## KSnO3 in P4mm, +5.4% shear strain between [100] and [001]
r2SCAN meta-GGA results
electronic density of states near the Fermi level (within about 0.2 eV): 0.992 states/eV per atom
energy difference ΔE with respect to the unstrained lattice: 3.819 meV per atom
shear component of the stress tensor: 1.370 GPa

## hexagonal WMoCo6 in P-6m2, under 5 GPa
DFT (PBE) results
electronic density of states near the Fermi level (within about 0.2 eV): 0.711 states/eV per atom
spin polarization near the Fermi level: -5.24 %
largest single-site spin moment (m_max): 0.308 μ_B

## trigonal HfTe2 (hafnium ditelluride) in P-3m1
MS2 results
electronic density of states near the Fermi level (within about 0.2 eV): 0.285 states/eV per atom
mean magnitude of the group velocity on the Fermi surface: 5.175 10⁵ m/s

## rhombohedral Nb3Ta3PtAl in R3
DFT (PBE) results
electronic density of states near the Fermi level (within about 0.2 eV): 1.351 states/eV per atom